Computed values

Within r2SCAN+rVV10, K3Nb2S11 (space group No. 15) is found to have an electron effective mass m_e* at 17° from c of 5.0 m₀, an electron effective mass along b of 5.5 m₀ and an effective electron mass at 17° to the a* axis of 10 m₀.
CaSr3 (space group No. 47) was studied in r2SCAN, where its G equals 6.4 GPa, its tensile modulus equals 16.5 GPa, its Poisson ratio (ν) equals 0.29, its theoretical density equals 2.37 g/cm^3, its B equals 12.9 GPa and its universal anisotropy factor A_U equals 3.7.
As2O5 (space group P212121) was studied in r2SCAN, where its effective mass of electrons along the crystallographic a axis equals 0.38 m₀, its m_e* along c equals 0.43 m₀ and its electron effective mass along b equals 0.45 m₀.
Within r2SCAN, Au2BaH6K (space group No. 15) is found to have an average Bader volume per K atom of 21.0 Å^3, an average Bader volume per Ba atom of 27.1 Å^3, an average Bader volume per Au atom of 28.8 Å^3 and an average Bader volume per H atom of 8.2 Å^3.
Within r2SCAN, CrMg2S8Ti3 (space group No. 166) is found to have a G of 25.9 GPa, a tensile modulus of 70.4 GPa, a Poisson ratio (ν) of 0.36, a theoretical density of 3.02 g/cm^3, a B of 82.0 GPa and a universal anisotropy factor A_U of 1.1.
Sr2TiNbO6 (space group P4/mmm) was studied in r2SCAN+U, where its ρλ along the worst axis equals 22.2 ×10⁻¹⁶ Ω m² and its transport spin polarisation equals 19 %.
Within r2SCAN+rVV10, C10H17NO3 (space group No. 4) is found to have a formation energy per atom of -0.29 eV/atom.
Within r2SCAN, Mn2SbTi (space group No. 225) is found to have a G of 30.4 GPa, a tensile modulus of 82.9 GPa, a Poisson ratio (ν) of 0.36, a theoretical density of 7.22 g/cm^3, a B of 100 GPa and a universal anisotropy factor A_U of 14.
Within r2SCAN, BeCe2S4 (space group No. 11) is found to have a NN Be–S separation of 2.07 angstrom and a NN Ce–S separation of 2.80 angstrom.
Within r2SCAN, MnU6 (space group No. 140) is found to have an ω_p of 2.41 eV, an RMS Fermi velocity of 1.52 ×10⁵ m/s, a ρ_0λ product of 14.6 ×10⁻¹⁶ Ω m², a minimum plasma frequency of 2.14 eV, a max. plasma freq. of 2.86 eV and a best-axis ρλ of 11.1 ×10⁻¹⁶ Ω m².
Ag3Sn (space group No. 25) was studied in r2SCAN, where its average net Bader charge per Ag atom equals -0.08 e and its average net Bader charge per Sn atom equals 0.23 e.
SnTe4U (space group No. 36) was studied in HSE06, where its calculated E_g^dir equals 1.21 eV.
Mn3O6Sn (space group No. 7) was studied in r2SCAN+U, where its E_above_hull equals 87 meV atom⁻¹, its theoretical density equals 5.77 g/cm^3 and its DFT+SOC formation energy equals -1.944 eV/atom.
pentamolybdenum trisilicide (Mo5Si3) (space group No. 193) was studied in r2SCAN, where its unscreened plasma energy of the conduction electrons equals 3.31 eV, its lowest principal unscreened plasma frequency equals 2.85 eV, its total solar absorptance of an opaque surface equals 40 %, its fraction of daylight transmitted by a 10-nm-thick film equals 21 % and its ⟨ε_2^inter⟩ (800–2500 nm) equals 50.
Within r2SCAN+rVV10, BiSb2Te4 (space group No. 166) is found to have an electronic density of states at the Fermi level N(E_F) of 0.49 per eV per atom.
Within r2SCAN, Pd2SnSr (space group No. 62) is found to have an average net Bader charge per Sr atom of 1.40 e, an average net Bader charge per Pd atom of -0.78 e and an average net Bader charge per Sn atom of 0.16 e.